Calculated properties

## rock-salt CNb [Fm-3m], (001) biaxial strain, ε = +0.8%
PBEsol results
mass density: 7.809 g/cm^3
mean nearest-neighbor separation: 2.218 angstrom
min. Nb–1NN distance: 2.218 angstrom
maximum distance from Nb to its first-shell neighbors: 2.243 angstrom
(001) out-of-plane strain: -0.328 %
experimental value: unstrained CNb (cubic, Fm-3m): density = 7.82 g/cm³ (theoretical (fully dense))

## fluorite-type AuIn2, (001) biaxial strain, ε = -0.8%
PBEsol results
mass density: 10.15 g/cm^3
mean nearest-neighbor separation: 2.830 angstrom
min. Au–1NN distance: 2.830 angstrom
maximum distance from Au to its first-shell neighbors: 2.830 angstrom
(001) out-of-plane strain: 1.186 %
experimental value: unstrained AuIn2 (Fm-3m): density = 10.3 g/cm³

## ClH3Na4 [Pm-3m]
PBEsol results
mass density: 1.575 g/cm^3
mean nearest-neighbor separation: 2.581 angstrom
lattice parameter a: 5.161 angstrom
mean separation ⟨d⟩ between chlorine and its 6 closest neighbors: 2.581 angstrom
mean separation ⟨d⟩ between hydrogen and its 6 closest neighbors: 2.581 angstrom

## HfNbC2 [P4/mmm]
PBEsol results
mass density: 10.60 g/cm^3
mean nearest-neighbor separation: 2.253 angstrom
mean separation ⟨d⟩ between hafnium and its 6 closest neighbors: 2.262 angstrom
mean separation ⟨d⟩ between niobium and its 6 closest neighbors: 2.262 angstrom

## LiZn3 [P6_3/mmc]
PBEsol results
mass density: 6.252 g/cm^3
mean nearest-neighbor separation: 2.650 angstrom
lattice parameter a: 5.379 angstrom
c-axis length: 4.306 angstrom
mean separation ⟨d⟩ between lithium and its 12 closest neighbors: 2.670 angstrom
mean separation ⟨d⟩ between zinc and its 12 closest neighbors: 2.673 angstrom

## fluorite-type Ga2Pt [Fm-3m]
PBEsol results
mass density: 10.70 g/cm^3
mean nearest-neighbor separation: 2.564 angstrom
lattice parameter a: 5.922 angstrom
⟨dNN⟩ (Ga site, 4-fold coordination): 2.564 angstrom
experimental value: a = 5.92 Å (fluorite, 298 K)

## LuNi4Sb4Y3 [P-43m]
PBEsol results
mass density: 7.912 g/cm^3
mean nearest-neighbor separation: 2.700 angstrom
lattice parameter a: 6.250 angstrom
mean separation ⟨d⟩ between lutetium and its 4 closest neighbors: 2.686 angstrom
mean separation ⟨d⟩ between yttrium and its 4 closest neighbors: 2.713 angstrom

## GeHf2 [I4/mcm]
PBEsol results
mass density: 12.70 g/cm^3
mean nearest-neighbor separation: 2.741 angstrom
lattice parameter a: 6.549 angstrom
c-axis length: 5.241 angstrom
⟨dNN⟩ (Ge site, 10-fold coordination): 2.765 angstrom
experimental value: a = 6.58, c = 5.37 Å (CuAl2 type)

## rock-salt CTa, (001) biaxial strain, ε = -0.8%
PBEsol results
mass density: 14.83 g/cm^3
mean nearest-neighbor separation: 2.202 angstrom
min. C–1NN distance: 2.202 angstrom
maximum distance from C to its first-shell neighbors: 2.227 angstrom
(001) out-of-plane strain: 0.333 %
experimental value: unstrained CTa (fcc, Fm-3m): density = 14.5 g/cm³

## SnGe [F-43m], -1.6% biaxial strain in the (001) plane
r2SCAN results
mass density: 5.630 g/cm^3
mean nearest-neighbor separation: 2.637 angstrom
min. Sn–1NN distance: 2.637 angstrom
maximum distance from Sn to its first-shell neighbors: 2.637 angstrom
(001) out-of-plane strain: 1.344 %

## TlYS2 [R-3m]
PBEsol results
mass density: 5.925 g/cm^3
mean nearest-neighbor separation: 2.839 angstrom
lattice parameter a: 3.961 angstrom
c-axis length: 22.11 angstrom
⟨dNN⟩ (Tl site, 6-fold coordination): 3.173 angstrom
experimental value: a = 4.04, c = 22.47 Å (alpha-NaFeO2 type)

## bcc V, uniaxial strain ε = +1.5% along [001]
PBEsol results
mass density: 6.500 g/cm^3
mean nearest-neighbor separation: 2.567 angstrom
min. V–1NN distance: 2.567 angstrom
maximum distance from V to its first-shell neighbors: 2.567 angstrom
strain averaged over the two transverse directions: -0.529 %
experimental value: unstrained V (bcc, Im-3m): density = 6110 kg/m³, or 6.11 g/cm³ (292 K)